DFT results

Q: What does r²SCAN molecular dynamics give for the recoil ejection of SiHO from the surface of H-capped Si0.5Ge0.5(100)-(2×1) surface (one H per dimer atom) to which 3.3 O per nm² have been added (kick along the outward normal to the group SiHO as a whole with ligands that it shared with its neighbours, which has 1 Si-Ge, 1 Si-O and 1 O-Si bonds to the surface and whose Si lies 1.36 Å below the highest atom, 1.22 nm² cell at 0 K, one trajectory after a recoil of 11.79 eV)?
A: The SiHO height at 7.86 fs relative to its initial position is 0.530 Å, the SiHO height at 16.75 fs relative to its initial position is 1.02 Å, the SiHO height at 28.75 fs relative to its initial position is 1.53 Å, the SiHO height at 43.75 fs relative to its initial position is 2.02 Å, the SiHO height at 63.25 fs relative to its initial position is 2.51 Å and the SiHO height at 88.75 fs relative to its initial position is 3.01 Å.